Calculated properties

Formula  Space group  Case  Theory  Remark  E_f [eV]
Nb6Mn3O11  P-3m1, no. 164  neutral oxygen vacancy defect (Vac_{O}) (next to 4 Nb), 40-atom cell, from the pure elements  HSE06  not the ground state; doubtful: it includes the strain energy of another functional's geometry  6.56
scheelite-type ScVO4  I41/a  neutral V vacancy, 24-atom cell, from the pure elements  PBEsol  -  15.45